Computed values

According to DFT (PBEsol), the neutral Pd vacancy in PdAu₆ (P4/mmm) (28-atom cell) has a N(E) within ~0.4 eV of E_F of 0.297 states/eV per atom. According to HSE06 hybrid DFT, a Pd dopant on an Al site in Ti₃AlC (R3̄m) (1 in 7) has a N(E) within ~0.4 eV of E_F of 0.428 states/eV per atom. According to HSE06 hybrid DFT, auricupride (AuCu₃) has a N(E) within ~0.4 eV of E_F of 0.228 states/eV per atom. According to DFT (PBEsol), a Cd dopant on a Ca site in Ca₂RhAgN (P4/mmm) (1 in 12) has a N(E) within ~0.4 eV of E_F of 0.381 states/eV per atom. According to DFT (PBEsol), a Sb dopant on an As site (site 3 of 3) in Sr₂PdNi₃As₄ (P4̄m2) (25% Sb) has a N(E) within ~0.4 eV of E_F of 0.580 states/eV per atom. According to r2SCAN meta-GGA, Ti₃Ir₂Zn₃ (P6̄2m) has a N(E) within ~0.4 eV of E_F of 0.586 states/eV per atom. At the r2SCAN meta-GGA level, a neutral Sc-on-Zn antisite (site 2 of 3) in Sc6Zn5Si (Cmmm) (36-atom cell) shows a N(E) within ~0.4 eV of E_F of 0.750 states/eV per atom. According to r2SCAN+rVV10, a Li dopant on a Cu site (site 1 of 2) in RhCu₃ (I4/mmm) (1 in 24) has a N(E) within ~0.4 eV of E_F of 0.780 states/eV per atom. According to SG4, Zn substituting for Cu in Pt2AuCu (P63/mmc) (12.5% Zn) has a N(E) within ~0.4 eV of E_F of 0.589 states/eV per atom. According to HSE06 hybrid DFT, the neutral Cr vacancy (site 1 of 2) in SrYCr₂O₈ (I4̄m2) (36-atom cell) has a N(E) within ~0.4 eV of E_F of 0.012 states/eV per atom, a total magnetization of the cell of 3 μ_B and a highest spin magnetic moment among all atomic sites of 0.835 μ_B. At the HSE06 hybrid DFT level, a Cd dopant on an In site in Cu₅In (P6̄2m) (1 in 6) shows a N(E) within ~0.4 eV of E_F of 0.214 states/eV per atom. According to vdW-DF-cx, In substituting for Ti in AlB2-type TiB2 (P6/mmm) (1 in 8) has a N(E) within ~0.4 eV of E_F of 0.163 states/eV per atom. At the HSE06 hybrid DFT level, an Ag dopant on a Cu site (site 3 of 4) in MgY₃Cu₈ (Cm) (1 in 24) shows a N(E) within ~0.4 eV of E_F of 0.478 states/eV per atom. At the DFT (PBEsol) level, Sc₅HfAg₄ (P4/mmm) shows a N(E) within ~0.4 eV of E_F of 1.080 states/eV per atom. According to optPBE-vdW, a Cl dopant on a Se site in Pd₅HgSe (P4/mmm) (1 in 4) has a N(E) within ~0.4 eV of E_F of 0.476 states/eV per atom. At the r2SCAN+rVV10 level, Fe₂Pt₄Ni₃ (C2/m) shows a N(E) within ~0.4 eV of E_F of 0.762 states/eV per atom, a spin polarisation in the vicinity of the Fermi level of -59.63 % and a highest spin magnetic moment among all atomic sites of 3.374 μ_B. At the OFR2 level, neutral O at an interstitial site in Zr₄N₃ (I4/mmm) (35-atom cell) shows a N(E) within ~0.4 eV of E_F of 0.434 states/eV per atom. According to r2SCAN meta-GGA, a Sb dopant on a Sn site (site 2 of 2) in AgCu₅Sn₂ (Pmm2) (25% Sb) has a N(E) within ~0.4 eV of E_F of 0.234 states/eV per atom. At the DFT-LDA level, a Sc dopant on an Y site in YAu₄Zn₃ (R3̄m) (1 in 4) shows a N(E) within ~0.4 eV of E_F of 0.371 states/eV per atom. According to HSE12s, I substituting for Se (next to 3 Sn) in TaSn3S4Se4 (P2/m) (1 in 8) has a N(E) within ~0.4 eV of E_F of 0.227 states/eV per atom. At the HSEsol level, HfTi₂NbN₄ (P4mm) shows a N(E) within ~0.4 eV of E_F of 0.322 states/eV per atom. At the r2SCAN meta-GGA level, Y₂GaGe₂ (C2/m) shows a N(E) within ~0.4 eV of E_F of 0.435 states/eV per atom, a G_H of 47.04 GPa, a Hill-averaged Young's modulus of 118.1 GPa, a VRH Poisson's ratio of 0.255, a longitudinal sound speed in the polycrystalline material of 4.857 km/s and a S-wave velocity of the polycrystalline material of 2.784 km/s. According to DFT (PBEsol), a Lu dopant on a Nb site in niobium(II) sulfide (P3m1) (1 in 18) has a N(E) within ~0.4 eV of E_F of 0.569 states/eV per atom. According to HSE06 hybrid DFT, neutral antisite Rh on the Ge sublattice (site 3 of 3) in Sr₂Rh₃PdGe₄ (P4̄m2) (30-atom cell) has a N(E) within ~0.4 eV of E_F of 0.457 states/eV per atom.